C-type Y2O3, Zr at the Y position (Zr_{Y}), charge -1, on the Y site with 6 O at 2.25 to 2.33 Å by r2SCAN meta-GGA (remark: such values missed their lab check, which had only other elements) => initial-state Y 3d binding-energy shift from the perfect crystal (one atom 4.4 Å from the defect's centre) -0.32 eV